Simulation summary

We ran r2SCAN+D3(BJ) on O$_{i}^{0}$ in ordered TaW$_{1.5}$Mo$_{0.5}$N$_{3}$ in Cm (cell size N$_{atoms}$ = 36) and found that its density of states within about 0.4 eV of the Fermi level is 0.390 states/eV per atom.
We ran HISS on Sr$_{4}$Zn$_{2}$AlSi$_{5}$ in P$\bar{6}$m2 and found that its density of states within about 0.4 eV of the Fermi level is 0.289 states/eV per atom.
When Sb$_{Ga}$ in MAX-phase Ti$_{2}$GaN (1 in every 8 substituted) is calculated with HSE06 hybrid DFT, the density of states within about 0.4 eV of the Fermi level is 0.324 states/eV per atom.
We ran HSEsol on Sc$_{Al}$ in C11b Cr$_{2}$Al in I4/mmm (1 in every 9 substituted) and found that its density of states within about 0.4 eV of the Fermi level is 0.472 states/eV per atom.
We ran r2SCAN+rVV10 on PdAu$_{4}$Al in Amm2 and found that its density of states within about 0.4 eV of the Fermi level is 0.316 states/eV per atom.
When CaIrIn$_{4}$ in Pmma is calculated with DFT-LDA, the density of states within about 0.4 eV of the Fermi level is 0.273 states/eV per atom.
We ran HSE06 hybrid DFT on Vac$_{S}^{0}$ (next to 4 Mo) in Chevrel-phase YMo$_{6}$S$_{8}$ (cell size N$_{atoms}$ = 30) and found that its density of states within about 0.4 eV of the Fermi level is 0.238 states/eV per atom.
When Sr2PtZn3Ga4 in C222 is calculated with vdW-DF-cx, the density of states within about 0.4 eV of the Fermi level is 0.423 states/eV per atom.
When Co$_{Ir}$ in Nb$_{3}$Ir in Pm$\bar{3}$n (1 in every 8 substituted) is calculated with LDA (VWN), the density of states within about 0.4 eV of the Fermi level is 0.828 states/eV per atom.
When Hf$_{3}$CuGa$_{3}$ in C2/m is calculated with DFT (PBEsol), the density of states within about 0.4 eV of the Fermi level is 0.567 states/eV per atom, the shear modulus (Hill average) is 74.20 GPa, the Young's modulus (Hill average) is 188.8 GPa and the Poisson's ratio (Hill average) is 0.272.
We ran DFT (PBEsol) on Cu$_{Mn}$ (next to 10 Ir and 2 Mn) in Mn$_{3}$Ir$_{5}$ in Cmmm (1 in every 12 substituted) (remark: doubtful: the cells may be in different spin or electronic states, so their differences needn't come from the stated change) and found that its density of states within about 0.4 eV of the Fermi level is 0.953 states/eV per atom, its spin polarisation near the Fermi level is 22.01 %, its net spin moment of the cell is 13.65 μB and its largest spin moment on one atom is 2.623 μB.
When a neutral V-on-Si antisite (10-fold site) in V2WSi6 in C222 (36-atom cell) is calculated with r2SCAN meta-GGA, the density of states within about 0.4 eV of the Fermi level is 0.399 states/eV per atom.
We ran DFT (PBEsol) on In$_{Ga}$ (site 2 of 2) in Rh$_{4}$CuZnGa$_{2}$ in P4/mmm (1 in every 8 substituted) and found that its density of states within about 0.4 eV of the Fermi level is 0.651 states/eV per atom.
When Pt substituting for Pd (site 2 of 5) in Pd12AuSn3 in P4/mmm (1 in 24) is calculated with r2SCAN+D3(BJ)+SOC, the density of states within about 0.4 eV of the Fermi level is 0.667 states/eV per atom.
When Ba2Cu3O5 in C2/m is calculated with HSE06 hybrid DFT, the density of states within about 0.4 eV of the Fermi level is 0.197 states/eV per atom.
We ran r2SCAN+SOC on YScAgIn in F$\bar{4}$3m and found that its density of states within about 0.4 eV of the Fermi level is 0.733 states/eV per atom.
We ran vdW-DF2 on Pb$_{Mg}$ in MgRh$_{2}$Pt in P4/mmm (1 in every 8 substituted) and found that its density of states within about 0.4 eV of the Fermi level is 0.875 states/eV per atom.
When Mo$_{Pt}$ (next to 5 Se and 1 Te) in ordered TiPtSe$_{3.5}$Te$_{0.5}$ in Pm (1 in every 4 substituted) is calculated with rVV10, the density of states within about 0.4 eV of the Fermi level is 0.536 states/eV per atom.
We ran DFT (PBEsol) on HfNb$_{6}$AlC$_{4}$ in P$\bar{6}$m2 and found that its density of states within about 0.4 eV of the Fermi level is 0.472 states/eV per atom.
When Vac$_{Y}^{0}$ (site 3 of 4) in Y$_{4}$MnGe$_{8}$ in Pmm2 (cell size N$_{atoms}$ = 26) is calculated with DFT (PBEsol), the density of states within about 0.4 eV of the Fermi level is 0.564 states/eV per atom, the spin polarisation near the Fermi level is -7.47 %, the net spin moment of the cell is 4.182 μB and the largest spin moment on one atom is 1.893 μB.
We ran r2SCAN+rVV10 on O$_{i}^{0}$ in bcc Cr (cell size N$_{atoms}$ = 32) and found that its density of states within about 0.4 eV of the Fermi level is 0.729 states/eV per atom.
We ran vdW-DF2 on V$_{5}$W$_{3}$Pd$_{4}$ in I4mm and found that its density of states within about 0.4 eV of the Fermi level is 0.839 states/eV per atom.
When C substituting for B in Mg2Sc2Ir4B in I4/mmm (1 in 4) is calculated with DFT-LDA, the density of states within about 0.4 eV of the Fermi level is 0.297 states/eV per atom.
We ran HISS on Hf substituting for Y (next to 12 Y) in CaY3 in P-6m2 (1 in 27) and found that its density of states within about 0.4 eV of the Fermi level is 1.212 states/eV per atom.